| Formula | Space group | System | Theory | Remark | Result |
|---|---|---|---|---|---|
| IrF2 adsorbed on Si-terminated IrSi(011) (axes b < a < c) | - | - | r²SCAN+rVV10//rev-vdW-DF2 | the same calculation in rev-vdW-DF2 missed its lab check; some starts fell apart, so it may be short-lived | formation energy (against Ir(s), HF(g) and H2(g)) 0.84 eV |
| electron-impact dissociative attachment of GeH2I gas forming GeHI and H⁻ | - | - | CCSD(T)//ωB97X-D3(BJ) | not checked against measurements | thermochemical threshold energy at 0 K 1.23 eV |
| c-BN | - | Ti-on-B substitution, each chemical potential set to the energy per atom of the pure element | HSE06 | a hybrid suits this metal reservoir poorly; not checked against measurements | formation energy with Fermi level in mid gap 5.53 eV; most stable charge with Fermi level in mid gap 1 e; formation energy with Fermi level at valence band top (charge +1) 2.63 eV; formation energy with Fermi level at valence band top (charge 0) 5.88 eV; formation energy with Fermi level at valence band top (charge -1) 11.31 eV |
| O2 adsorbate on the Ni/Si-terminated NiSi(111) facet | - | - | detailed balance with unit sticking on RPBE//rev-vdW-DF2 | the same calculation in rev-vdW-DF2 missed its lab check on binding energies | log10 of the desorption rate constant in s⁻¹ (200 °C) -9.7; log10 of the desorption rate constant in s⁻¹ (300 °C) -5.2; log10 of the desorption rate constant in s⁻¹ (400 °C) -2.0 |
| 3-atom Rh cluster adsorbed on Cl-passivated Si(100)-2×1, one Cl bonded to every dimer atom | - | lowest-energy configuration found, surface reaction allowed | r²SCAN+rVV10 | this method missed its lab check; an atom lies within the surface; it reacts with the surface, and a lower structure may well be missing | binding energy per atom against isolated adatoms (positive if bound) 0.54 eV; energy per atom relative to the bulk metal 0.29 eV; binding energy per atom against free atoms (positive if bound) 5.50 eV |
| TiN | Fm-3m | in shear on (111) along [-1-12], other stresses relaxed | PBEsol | past the first instability in r2SCAN | true shear stress (at 17.5% shear strain) 29.3 GPa; true shear stress (at 21% shear strain) 31.4 GPa; true shear stress (at 24.5% shear strain) 32.2 GPa; true shear stress (at 28% shear strain) 31.6 GPa; true shear stress (at 31.5% shear strain) 30.0 GPa |
| Br⁻ + GeBr⁺ ion-pair channel of gas-phase GeBr2 under electron impact | - | - | PBE0-D3(BJ)//ωB97X-D3(BJ) | not checked against measurements | thermochemical threshold energy at 0 K 7.54 eV |
| fluorite CaF2 | - | Cu–vacancy pair moving on the Ca sublattice, path: the lowest for long-range travel, charge -2 | PBEsol | a rival form or path lies close; the supercell may bias an open shell's anisotropy; not checked against measurements | slope of the migration barrier with tensile biaxial strain in the (001) plane (minimum over orientations) -157 meV/%; slope of the migration barrier with tensile biaxial strain in the (001) plane (maximum over orientations) -14 meV/%; slope of the migration barrier with tensile strain under uniaxial stress along [110] (minimum over orientations) -98 meV/%; slope of the migration barrier with tensile strain under uniaxial stress along [110] (maximum over orientations) 52 meV/% |
| low-density a-InGaZnO4 (ρ = 5.24 g/cm³) | - | O atom (bonded to 2 Ga and 1 Zn at 1.80 to 1.95 Å), pristine structure from quench run 3 | r²SCAN with semicore states | such values missed their lab check; a learned potential made the glass | quadrupole coupling C_Q of ¹⁷O 5.11 MHz |
| Hf0.5Zr0.5O2 with the monoclinic P21/c structure and 6.25% cationic substitution by Ce | - | epitaxially strained to the (111) plane of the polar phase at +1% biaxial strain, in its own lowest-energy orientation, single Hf15Zr15Ce2O64 SQS | PBEsol | not checked against measurements | energy relative to the polar Pca21 film 24.0 meV per formula unit |
| 1-dimethylamino-2-methyl-2-propanol adsorbed on bare Cu(111) | - | intact molecule, surface coverage 1.14 nm^-2 | r²SCAN+rVV10 | - | net Bader charge on the adsorbate 0.00 e; work function change on adsorption -1.81 eV |
| the reaction HCOOH* → HCO* + OH* on Mo(321) | - | - | harmonic transition-state theory on optB88-vdW//rev-vdW-DF2 | the same calculation in rev-vdW-DF2 missed its lab check on barriers | log10 of the forward rate constant in s⁻¹ (200 °C) 11.0; log10 of the forward rate constant in s⁻¹ (300 °C) 11.3; log10 of the forward rate constant in s⁻¹ (400 °C) 11.6; log10 of the backward rate constant in s⁻¹ (300 °C, per site at unit coverages) -5.6; log10 of the reaction probability per collision from the gas (300 °C) 0.0 |
| Ga-doped, O-deficient tetragonal Hf0.5Zr0.5O2 (P42/nmc) with Ga on 18.8% of cation sites and compensating vacancies on 4.69% of O sites | - | zero stress, one Hf13Zr13Ga6O61 special quasirandom structure (SQS) | PBEsol | not checked against measurements; the tetragonal cell is distorted, and is tetragonal only on average | shortest edge of the pseudocubic cell 5.027 Å; middle edge of the pseudocubic cell 5.071 Å; longest edge of the pseudocubic cell 5.163 Å |
| Sr and Hf co-doped wurtzite GaN (12.5% and 12.5% of cation sites, respectively) | - | zero stress, one Ga36Sr6Hf6N48 special quasirandom structure (SQS) | HSE06 | not checked against measurements | longitudinal sound speed along c at open circuit 6.40 km/s |
| the aqueous equilibrium [Ti(OH)3(H2O)3]⁺ ⇌ [Ti(OH)4(H2O)2] + H⁺ | - | - | r²SCAN-D4/SMD//B3LYP-D4 with 12 explicit outer waters | the same calculation in ωB97M-V/SMD missed its lab check; the method's mean absolute error on like measurements is 2.6 log units | pKa at 25 °C 6.0 |
| gas-phase dissociation Zr(NMe2)(OH)3 → Zr(NMe2)(OH)2 + OH | - | - | PBE0-D3(BJ)//ωB97X-D3(BJ) | not checked against measurements | bond dissociation energy at 0 K 5.17 eV |
| clean Ge(001)-2×1 | - | reaction AsH2C(CH3)3(g) → AsHC(CH3)3* + H* (dissociative adsorption) at neighbouring atoms of two dimers in one row (bare Ge and bare Ge), 2.56 nm² cell | r²SCAN+rVV10 | - | zero-point correction to the activation barrier (from the adsorbed state) -0.11 eV; zero-point correction to the transition-state energy (relative to the separated reactants) -0.08 eV; zero-point correction to the adsorption energy before reaction 0.02 eV; zero-point correction to the reaction energy (from the separated reactants to the product) 0.00 eV |
| phosphosilicate glass with one P to eight Si (modelled as Si32P4O74) | - | reaction Si-O + HF → Si-F + H-O of one molecule with one Si-O bond, at one 1.61 Å bond picked as typical, with the attacked Si bonded to 4 O, and the leaving O to 2 Si at an angle of 162° to the bond, in the product | r²SCAN+rVV10 | the glass is a bond-switching model | Bader charge of the attacked Si 3.28 e; Bader charge of the leaving O -1.47 e; Bader charge of the molecule's F -0.85 e; Bader charge of the transferred H 0.66 e |
| interstitial O in amorphous In-Zn oxide (In:Zn = 1:3) | - | charge -2, as an oxide ion, with O bonded to Zn at 2.04 Å, Zn at 2.04 Å, In at 2.16 Å, In at 2.39 Å | r²SCAN | a learned potential made the glass | highest harmonic wavenumber of the defect's atoms, with the host held 514 cm-1; Bader charge of that O -1.30 e |
| monoclinic HfO2 | P21/c | F on O's site next to interstitial N, charge 0, on the O site with 3 Hf at 2.04 to 2.14 Å, atom: F with 3 Hf at 2.18 to 2.24 Å and 6 O at 2.28 to 2.65 Å, part of the defect | r²SCAN | - | Bader charge of F (ground state) -0.78 e |
| the gas-phase reaction Rh(allyl)(CO)3 → Rh(allyl)(CO)2 + CO | - | - | a collision-limit estimate on PBE0-D3(BJ) | not checked against measurements; at the collision or kT/h limit | log10 of an upper bound on the high-pressure rate constant in s⁻¹ (300 °C) 13.1; log10 of an upper bound on the high-pressure rate constant in s⁻¹ (400 °C) 13.1 |
| wurtzite GaN | P63mc | interstitial Ni, charge +2, spin 1, about C3v symmetry, nucleus: Ga with 4 N at 1.93 to 2.01 Å, 3.93 Å from the atom with the most spin, mean of 3 alike | PBEsol on HSE06 geometries | - | quadrupole coupling eQVzz/h of ⁶⁹Ga 16.1 MHz; net spin on the atom (in its Voronoi cell) 0.008 electrons |
| OH-terminated amorphous SiO2 (4.1 OH nm⁻²) | - | reaction MoOF4 → MoOF3* + F* at a full inhibitor layer of bis(dimethylamino)dimethylsilane (bound by SiMe2(NMe2)2 + H* → SiC4H12N* + C2H7N; 2.1 per nm²), 1.45 nm² of surface per supercell | HSE06-D3(BJ)//r²SCAN+rVV10 | not checked against measurements; from a constrained structure, not a true saddle; one patch of a glass that a learned potential made; the slab has a lower form | transition-state energy (relative to the separated reactants) 0.79 eV; activation barrier (from the adsorbed state) 1.76 eV; shift of the transition-state energy by the inhibitor (inhibited less uninhibited surface, each at its best site) 0.95 eV |
| CH3CHCH2(ads) on the mixed Mo–Si termination of tetragonal MoSi2(110) | - | - | detailed balance with unit sticking on optB88-vdW//rev-vdW-DF2 | the same calculation in rev-vdW-DF2 missed its lab check on binding energies | log10 of the desorption rate constant in s⁻¹ (200 °C) 6.2; log10 of the desorption rate constant in s⁻¹ (300 °C) 8.3; log10 of the desorption rate constant in s⁻¹ (400 °C) 9.8 |